We ran DFT (r2SCAN) on an O atom (bonded to 1 In and 2 Ga; 2.83 Å from the defect) at an O vacancy (charge 0; the missing O was bonded to 3 In and 1 Ga; nearest metals In at 1.5 Å, In at 2.1 Å, Ga at 2.5 Å, In at 2.8 Å and Ga at 3.5 Å) in amorphous InGaZnO4 (remark: not checked against measurements; a learned potential made the glass; with the core hole its sign may differ) and found that its O 1s binding energy shift in the initial-state approximation, relative to the O mean in the pristine film is 0.27 eV and its initial-state O 1s core-level binding energy shift relative to the same atom in the defect-free structure is 0.12 eV.